Calculated properties

ZrCaGeO5 (space group C2/c) was studied in r²SCAN (remark: has imaginary modes), where its wavenumber of the most imaginary phonon mode equals -55 cm-1 and its maximum phonon frequency equals 865 cm-1.